First-principles data

Within r²SCAN, Sc2Rh5Ge (space group Pbam) is found to have an Im ε_inter at ħω = 3 eV of 18 and an Im ε_inter at ħω = 5 eV of 11. SrTa2Ir2 (space group I4/mmm) was studied in r²SCAN, where its Im ε_inter at ħω = 0.5 eV equals 29, its Im ε_inter at ħω = 0.75 eV equals 40, its Im ε_inter at ħω = 1 eV equals 25, its Im ε_inter at ħω = 1.25 eV equals 16, its Im ε_inter at ħω = 1.5 eV equals 13 and its Im ε_inter at ħω = 2 eV equals 15. Within r²SCAN+rVV10, SrRhGe (space group P4/nmm) is found to have an Im ε_inter at ħω = 0.5 eV of 20, an Im ε_inter at ħω = 0.75 eV of 21, an Im ε_inter at ħω = 1 eV of 25, an Im ε_inter at ħω = 1.25 eV of 15, an Im ε_inter at ħω = 1.5 eV of 13 and an Im ε_inter at ħω = 2 eV of 12. Within r²SCAN, Ba2Ag3Zn4Ga (space group P-4m2) is found to have an Im ε_inter at ħω = 3 eV of 5.1 and an Im ε_inter at ħω = 5 eV of 4.1. Within r²SCAN, BaIr2Ge2 (space group I4/mmm) is found to have an Im ε_inter at ħω = 3 eV of 10 and an Im ε_inter at ħω = 5 eV of 6.7. Within r²SCAN, ZrW2B4 (space group Immm) is found to have an Im ε_inter at ħω = 3 eV of 14 and an Im ε_inter at ħω = 5 eV of 12. Ru3Rh (space group Pmm2) was studied in r²SCAN, where its Im ε_inter at ħω = 3 eV equals 33 and its Im ε_inter at ħω = 5 eV equals 7.8. Within r²SCAN, Y3PtZn3Si2 (space group P-62m) is found to have an Im ε_inter at ħω = 0.5 eV of 23, an Im ε_inter at ħω = 0.75 eV of 29, an Im ε_inter at ħω = 1 eV of 28, an Im ε_inter at ħω = 1.25 eV of 22, an Im ε_inter at ħω = 1.5 eV of 16 and an Im ε_inter at ħω = 2 eV of 20. RuIr2 (space group P-3m1) was studied in r²SCAN, where its Im ε_inter at ħω = 0.5 eV equals 128, its Im ε_inter at ħω = 0.75 eV equals 78, its Im ε_inter at ħω = 1 eV equals 58, its Im ε_inter at ħω = 1.25 eV equals 47, its Im ε_inter at ħω = 1.5 eV equals 46 and its Im ε_inter at ħω = 2 eV equals 40. Sc2Mg3Ni2 (space group Cmmm) was studied in r²SCAN, where its Im ε_inter at ħω = 3 eV equals 11 and its Im ε_inter at ħω = 5 eV equals 3.4. Within r²SCAN, ScMnPt2 (space group I4/mmm) is found to have an Im ε_inter at ħω = 3 eV of 13 and an Im ε_inter at ħω = 5 eV of 11. Within r²SCAN, TaW3Mo8 (space group Immm) is found to have an Im ε_inter at ħω = 3 eV of 25 and an Im ε_inter at ħω = 5 eV of 24. Within r²SCAN+rVV10, Sr2RhIrGe2 (space group Ibam) is found to have an Im ε_inter at ħω = 3 eV of 8.6 and an Im ε_inter at ħω = 5 eV of 4.7. Within r²SCAN, Ta2Nb4W (space group P-1) is found to have an Im ε_inter at ħω = 3 eV of 19 and an Im ε_inter at ħω = 5 eV of 22. YbNiGa2 (space group Cmcm) was studied in r²SCAN, where its Im ε_inter at ħω = 0.5 eV equals 87, its Im ε_inter at ħω = 0.75 eV equals 46, its Im ε_inter at ħω = 1 eV equals 30, its Im ε_inter at ħω = 1.25 eV equals 26, its Im ε_inter at ħω = 1.5 eV equals 21 and its Im ε_inter at ħω = 2 eV equals 15. Within r²SCAN+rVV10, Ag2MgInSe4 (space group I-4) is found to have an Im ε_inter at ħω = 0.5 eV of 10, an Im ε_inter at ħω = 0.75 eV of 7.0, an Im ε_inter at ħω = 1 eV of 5.3, an Im ε_inter at ħω = 1.25 eV of 2.2, an Im ε_inter at ħω = 1.5 eV of 0.98 and an Im ε_inter at ħω = 2 eV of 0.73. MgIr6P4 (space group P-6m2) was studied in r²SCAN, where its Im ε_inter at ħω = 3 eV equals 18 and its Im ε_inter at ħω = 5 eV equals 11. SrCaAgAu (space group Amm2) was studied in r²SCAN, where its Im ε_inter at ħω = 0.5 eV equals 33, its Im ε_inter at ħω = 0.75 eV equals 41, its Im ε_inter at ħω = 1 eV equals 25, its Im ε_inter at ħω = 1.25 eV equals 17, its Im ε_inter at ħω = 1.5 eV equals 12 and its Im ε_inter at ħω = 2 eV equals 11. Ni4RhPt4 (space group I4/mmm) was studied in r²SCAN, where its Im ε_inter at ħω = 0.5 eV equals 136, its Im ε_inter at ħω = 0.75 eV equals 66, its Im ε_inter at ħω = 1 eV equals 48, its Im ε_inter at ħω = 1.25 eV equals 42, its Im ε_inter at ħω = 1.5 eV equals 36 and its Im ε_inter at ħω = 2 eV equals 28. Within r²SCAN, Sc3Rh5B2 (space group P4/mbm) is found to have an Im ε_inter at ħω = 3 eV of 12 and an Im ε_inter at ħω = 5 eV of 13. Within r²SCAN, La5Au3 (space group P6_3/mcm) is found to have an Im ε_inter at ħω = 3 eV of 5.9 and an Im ε_inter at ħω = 5 eV of 5.7. Sc3Au4Ge2Si2 (space group Immm) was studied in r²SCAN, where its Im ε_inter at ħω = 3 eV equals 19 and its Im ε_inter at ħω = 5 eV equals 7.9. AgPdSe3 (space group C2/m) was studied in r²SCAN, where its Im ε_inter at ħω = 3 eV equals 7.0 and its Im ε_inter at ħω = 5 eV equals 6.0. Within r²SCAN, InGa6Al (space group P4/mmm) is found to have an Im ε_inter at ħω = 3 eV of 5.0 and an Im ε_inter at ħω = 5 eV of 1.1. Within r²SCAN, SrAgIn2 (space group R3m) is found to have an Im ε_inter at ħω = 3 eV of 13 and an Im ε_inter at ħω = 5 eV of 3.0. Nb2O3F3 (space group R-3m) was studied in r²SCAN, where its Im ε_inter at ħω = 3 eV equals 0.84 and its Im ε_inter at ħω = 5 eV equals 1.3. HfRhPt4 (space group C2/m) was studied in r²SCAN, where its Im ε_inter at ħω = 0.5 eV equals 118, its Im ε_inter at ħω = 0.75 eV equals 76, its Im ε_inter at ħω = 1 eV equals 52, its Im ε_inter at ħω = 1.25 eV equals 41, its Im ε_inter at ħω = 1.5 eV equals 33 and its Im ε_inter at ħω = 2 eV equals 23. Y5Al3C4 (space group P4/mbm) was studied in r²SCAN, where its Im ε_inter at ħω = 3 eV equals 9.5 and its Im ε_inter at ħω = 5 eV equals 8.1. CdGa4Bi4S (space group R3m) was studied in r²SCAN+rVV10, where its Im ε_inter at ħω = 3 eV equals 12 and its Im ε_inter at ħω = 5 eV equals 8.3. Within r²SCAN, Zr4ZnC3 (space group P63/mmc) is found to have an Im ε_inter at ħω = 0.5 eV of 57, an Im ε_inter at ħω = 0.75 eV of 37, an Im ε_inter at ħω = 1 eV of 37, an Im ε_inter at ħω = 1.25 eV of 29, an Im ε_inter at ħω = 1.5 eV of 12 and an Im ε_inter at ħω = 2 eV of 9.6. Within r²SCAN, La2MgZn6 (space group P-3m1) is found to have an Im ε_inter at ħω = 3 eV of 8.9 and an Im ε_inter at ħω = 5 eV of 5.1. YZrGa4 (space group Immm) was studied in r²SCAN, where its Im ε_inter at ħω = 0.5 eV equals 32, its Im ε_inter at ħω = 0.75 eV equals 21, its Im ε_inter at ħω = 1 eV equals 18, its Im ε_inter at ħω = 1.25 eV equals 18, its Im ε_inter at ħω = 1.5 eV equals 24 and its Im ε_inter at ħω = 2 eV equals 17.